First-principles data

Within optPBE-vdW, V2Fe4Ni3Pt3 (I4/mmm, tetragonal) (remark: doubtful: it includes the strain energy of another functional's geometry) is found to have a mixing energy relative to VFe2Pt3 and VFe2Ni3 in the P4/mmm structure of -17.96 meV per atom.